Simulation summary

| formula | system | functional | remark | Fermi level, counted upwards from the conduction band minimum, at which the ion takes two electrons and parts into a neutral O vacancy and a distant ion (charge +1) [eV] |
|---|---|---|---|---|
| substitutional F at the O site in a-InGaZnO with In:Ga:Zn = 3:1:1 | at an O site originally bonded to Zn at 2.00 Å, Zn at 2.06 Å, In at 2.12 Å, In at 2.21 Å | HSE06 (relaxed in HSE06) | a learned potential made the glass; not checked against measurements; one site in one model | 0.82 |
| F on O's site in amorphous Ga-Zn oxide (Ga:Zn = 5:1) | at an O site originally bonded to Ga at 1.83 Å, Ga at 1.84 Å, Ga at 1.92 Å | HSE06 (relaxed in HSE06) | a learned potential made the glass; not checked against measurements; one site in one model; includes a lasting rearrangement of the glass | -0.70 |
| substitutional F at the O site in a-InGaZnO with In:Ga:Zn = 3:1:2 | at an O site originally bonded to In at 2.03 Å, In at 2.05 Å, In at 2.08 Å | HSE06 (relaxed in HSE06) | a learned potential made the glass; not checked against measurements; one site in one model | 0.29 |
| substitutional F at the O site in a-InGaZnO with In:Ga:Zn = 1:2:1 | at an O site originally bonded to Ga at 1.85 Å, Ga at 1.86 Å, In at 2.22 Å | DD-PBE0 | a learned potential made the glass; not checked against measurements; one site in one model | 0.29 |